First-principles data

Compound	Space group	System	Functional	Result
Ni2Co(PO4)2	P21	-	r2SCAN+U	magnetic moment 0.00 μB/atom
Pt₃B (112̄0)	P6₃22, No. 182	-	DFT-r2SCAN	work function 5.54 eV
Mg4TeS3	Pm-3m	-	DFT-r2SCAN	calculated band gap 2.42 eV
Ca₅Mg	P6̄2m, No. 189	-	DFT-r2SCAN	volume 39.0 Å³/atom
Ho₂Sn₂O₇ (holmium stannate)	Fd3̄m, No. 227	ion: O, by: vacancy, directions: 1	a learned potential (on structures that it relaxed and DFT didn't)	migration barrier for O by vacancies along the easiest path, by a learned potential 0.86 eV
Ti₂CrRh (100)	P4/mmm, No. 123	-	DFT-r2SCAN	surface energy 2.50 J/m2
Sc₃ZnO	Pm3̄m, No. 221	-	DFT-r2SCAN	elongation of the equilibrium shape 1; flatness of the equilibrium shape 1; share of the equilibrium shape on its main form of face 48 %; mean surface energy of the equilibrium shape 1.499 J/m²; formation energy of a 5 nm particle -1.322 eV per atom; sphericity of the equilibrium shape 0.95
SrMg₇Al₈O₈N₈	P1, No. 1	no spin	DFT-HSE06	formation energy -2.04 eV/atom
FeCo2B	Pnma	(210) surface	DFT-r2SCAN	surface energy 2.74 J/m2
Th₂PdZn₁₆ (011̄2)	R3m, No. 160	-	DFT-r2SCAN	surface energy 1.33 J/m2
Ni4Be3Ge	P4/mmm	(112) surface	RPBE	adsorption energy of N by RPBE -0.48 eV
HfW2O8	P213	-	G0W0@r2SCAN (with r2SCAN's spin-orbit coupling added)	calculated excess of the least direct gap over the band gap by G0W0 with spin-orbit coupling 0.09 eV